Calculated properties

compound & system & theory & remark & segregation energy from an interstitial site in bulk NiSi2 (negative if bound) (most stable site) [eV] \\
\hline
B interstitial at the Si-terminated NiSi2(111)–N-terminated TiN(111) coincidence interphase boundary & one solute atom per 0.88 nm², matched at 7:12 surface cells, rotated by 10.9°, TiN strained by -2.8% and -2.8% & DFT-r2SCAN & not checked against measurements; an idealized interface, with no sites tried inside the TiN & -3.76 \\